- Si₀.₅Ge₀.₅(100)-(2×1) with one H per dimer atom, etch step (*Si)2GeF2 + HF(g) → (*Si)GeF3 + *SiH (HF breaking the Ge-Si back bond; once the site has reacted with 1 HF), at a site where one Ge atom starts bonded to F at 1.74, F at 1.76, Si at 2.39, Si at 2.39 Å, 1.22 nm² cell: r2SCAN+rVV10 (remark: one random arrangement of the alloy) bond length of the newly formed Ge–F bond in the product state 1.72 angstrom, bond length of the newly formed Si–H bond in the product state 1.49 angstrom